Al5 Ni2 Rh1 Ru2 (R-3m) by GGA-PBEsol → volume per atom 12.6 A^3/atom
Fe2 Ni1 Pd8 (C2/m) by r²SCAN → volume per atom 14.3 A^3/atom
Ag3 F7 Hf1 (Cm) by SevenNet-l3i5 (machine-learned potential) → heat of formation -2.33 eV atom⁻¹
Al5 As1 Ga3 P7 (R3m) by TM (remark: doubtful: it includes the strain energy of another functional's geometry) → heat of formation -0.45 eV atom⁻¹
Al1 As1 S1 Si1 (P3m1) by PET-OMAD-S+D3(BJ) (machine-learned potential) (remark: doubtful: it relaxed to a cell whose proportions differ from the given one's by over 8%) → volume per atom 20.6 A^3/atom
BaLaMn2S5 (P4/mmm), +1.5% biaxial strain in the (001) plane, other dimensions held by GGA-PBEsol → average in-plane stress (tensile positive) 2.460 GPa
Ag5 Al2 Ca2 (P4/mmm) by r²SCAN → heat of formation -0.20 eV atom⁻¹
Fe5Si (P-3m1), +0.5% biaxial strain in the (0001) plane by GGA-PBEsol → energy relative to the unstrained structure 0.658 meV atom⁻¹, average in-plane stress (tensile positive) 2.358 GPa
Fe2Mn3Pt2Ni (Amm2) by r²SCAN (remark: doubtful: it includes the strain energy of another functional's geometry) → heat of formation -0.10 eV atom⁻¹
NbVBr6 (Fm-3m) by r²SCAN → DOS within ~0.2 eV of E_F 0.553 states/eV per atom, near-E_F spin polarization -99.27 %, largest atomic spin magnetic moment 2.578 Bohr magnetons
Mn1 Pb3 Ru4 (I4/mmm), +1.6% (001) biaxial strain by HSE06 → DOS within ~0.4 eV of E_F 0.382 states/eV per atom, largest atomic spin magnetic moment 4.392 Bohr magnetons
Mg8TiSi3O16 (Pm) by GGA-PBEsol → effective mass of electrons 0.61 m₀
Bi1 Cs1 H1 In1 (P3m1), -1% (0001) biaxial strain by GGA-PBEsol → strong-absorption onset (α = 10 μm⁻¹) 1.568 eV, R at 589 nm 37.58 %, real part of the complex refractive index at 589 nm 3.842, absorption index k at 589 nm 1.084, real part of the complex refractive index at 193 nm 0.600, absorption index k at 193 nm 1.425
Au2 Si2 U1 (P4/nmm) by r²SCAN (remark: not the ground state) → heat of formation -0.32 eV atom⁻¹
Hf1 Nb1 Te6 V1 (P3m1) by r2SCAN+rVV10 → theoretical E_g 0.00 eV
Co12 Mo2 Ta1 W1 (P-6m2), -1% (0001) biaxial strain by r²SCAN → lattice parameter along the a axis 5.024 Å, c 8.248 Å, density 11.64 g/cm^3, ⟨d_NN⟩ 2.455 Å, shortest W nearest-neighbour distance 2.512 Å, distance from W to its farthest first-shell neighbor 2.528 Å
Co2 Fe2 Pt3 (C2/m) by HSE06 (remark: doubtful: the cell isn't fully relaxed) → theoretical E_g 0.00 eV
Ga1 In2 S1 Se2 (P3m1) by rev-vdW-DF2 → heat of formation -0.53 eV atom⁻¹
Ge1 Ir1 Mn1 Mo1 (F-43m) by LDA → heat of formation -0.12 eV atom⁻¹
C1 Ga1 Hf1 Zr1 (P3m1) by HSE06 → heat of formation -0.87 eV atom⁻¹
Fe1 La2 Sn1 (Pnma) by r²SCAN (remark: doubtful: it includes the strain energy of another functional's geometry) → heat of formation -0.30 eV atom⁻¹
GaAlPAs (Pmm2), -3% biaxial strain in the (001) plane by GGA-PBEsol → energy relative to the unstrained structure 15.99 meV atom⁻¹, average in-plane stress (tensile positive) -4.049 GPa
Ge1 Sb2 Te4, 2D form, +2% uniaxial strain along the shortest lattice vector by LDA (remark: doubtful: the gap is so narrow that the bands may be inverted) → effective mass of electrons 0.10 m₀
InAlO3 (R3c), -1.5% biaxial strain in the (0001) plane, other dimensions held by GW (G0W0@r2SCAN) → theoretical lowest direct band-gap energy E_dir 4.750 eV